Sc3MnPb2 (space group P-3m1) | MACE-MPA-0 (machine-learned potential) (remark: doubtful: the cell and its end members may not have kept one structure) | alloy formation enthalpy from the P63/mmc parent compounds Sc2Pb and Mn2Pb -56.19 meV per atom